Computed values

With HSE06-D3(BJ), we obtain for the band of the O-H stretch of weakly hydrogen-bonded OH bonded to Si (the lower in wavenumber of 2 such; one mode per cell) at the reacting site before the step O-SiMe3* + SiCl4 → O-SiCl3* + SiMe3Cl (earlier: SiMe3(NMe2) binds at O-H and loses NMe2 as HNMe2) on α-cristobalite SiO2(101) slab bearing 4.9 single silanols (≡Si-OH) per square nanometer of surface (1.6 nm² cell) a ⟨d⟩ of the stretching bonds of 0.963 Å.